Simulation summary

compound & symmetry & functional & result \\
\hline
orthorhombic Ca3PtAg2 & Cmmm & r2SCAN & bulk modulus 49 GPa \\
monoclinic In(SeH)Se & Cc & r²SCAN + SOC & spin splitting of the valence band 5 meV; valence-band spin-splitting coefficient α 0.16 eV Å; conduction-band spin splitting Δc 6 meV; coefficient α of the linear-in-k spin splitting in the conduction band 0.32 eV Å \\
hexagonal Nd2Ni12As7 & P-6 & r2SCAN & 5d orbital population per Nd atom (occupied states) 2.5; mean energy of the filled neodymium 5d states measured from the Fermi level -3.17 eV; 3d orbital population per Ni atom (occupied states) 8.9; mean energy of the filled nickel 3d states measured from the Fermi level -2.04 eV; 4s orbital population per As atom (occupied states) 1.6; mean energy of the filled arsenic 4s states measured from the Fermi level -12.46 eV \\
tetragonal Fe2AlGe & P4/mmm & r2SCAN & λ at the reflectance dip 520 nm; dip reflectance 42 % \\
hexagonal Sr4Mn3Ge3O15 & P6_3/m & HSE06 & computed electronic band gap 0.0 eV \\
orthorhombic YZn3 & Cmcm & r2SCAN & width of the hyperbolic frequency range 0.00 eV; interband ε2 averaged over 800–2500 nm 46 \\
monoclinic Ca3Pd4Zn2 & C2/m & r2SCAN & abs. cross section per particle volume (small sphere in water, 400–700 nm) 28 μm²/μm³; abs. cross section per particle volume (small sphere in water, 700–1350 nm) 7.7 μm²/μm³ \\
hexagonal Sc12Cr5C15 & P-62m & r2SCAN & volume per atom 13 Å³/atom \\
cubic AuBi2 & Fm-3m & r²SCAN+rVV10 & ωp 6.77 eV; rms Fermi velocity ⟨v_F²⟩^(1/2) 13.6 ×10⁵ m/s; product of electrical resistivity ρ and carrier mean free path λ 15.3 ×10⁻¹⁶ Ω m² \\
orthorhombic LaZn & Pmma & r2SCAN & (ρλ)_max (worst transport axis) 17.1 ×10⁻¹⁶ Ω m² \\
tetragonal La2Rh4Sn3Bi & P-4m2 & r2SCAN & elastic stiffness constant C11 151 GPa; elastic stiffness constant C12 82.8 GPa; elastic stiffness constant C13 107 GPa; elastic stiffness constant C33 141 GPa; elastic stiffness constant C44 30.4 GPa; elastic stiffness constant C66 24.3 GPa \\
ScNb2Si2 & P4/mbm & r2SCAN & elastic stiffness constant C11 333 GPa; elastic stiffness constant C12 68.7 GPa; elastic stiffness constant C13 97.3 GPa; elastic stiffness constant C33 292 GPa; elastic stiffness constant C44 134 GPa; elastic stiffness constant C66 117 GPa \\
tetragonal AgPb2Cl6 & P4_2/mnm & r²SCAN+rVV10 & DOS(EF) 0.61 per eV per atom \\
rhombohedral SrBi2Se4 & R-3m & r²SCAN+rVV10 shifted to the HSE06 gap & computed absorption onset energy minus bandgap 0.49 eV; optical absorption edge at 10 μm⁻¹ (direct transitions only) 2.32 eV; α_dir(589 nm) 3.7 per μm; ideal solar cell efficiency η (thickness L = 0.5 μm, direct absorption) 21.6 % \\
tetragonal BaSr2LaPd & P4/mmm & r2SCAN & free-carrier plasma energy without interband screening 2.16 eV; minimum principal-axis bare plasma energy ħω_p,min 2.04 eV; lowest plasmon energy 8.05 eV; −ε′/ε″ (633 nm) 0.41; solar absorptivity of the opaque material 44 %; T_vis of a 10 nm film 42 % \\
tetragonal SrPd2As2 & I4/mmm & r2SCAN & abs. cross section per particle volume (small sphere in water, 400–700 nm) 21 μm²/μm³; abs. cross section per particle volume (small sphere in water, 700–1350 nm) 10 μm²/μm³ \\